First-principles data

According to r²SCAN-D4//ωB97X-D3(BJ), gaseous Se(SH)⁺ (triplet, cation of: (sulfanyl)selenium) (remark: the singlet is spin-contaminated, so the true gap may differ much; a ground state's spin is unsure) has a ΔE_elec(singlet − triplet) of 0.04 eV.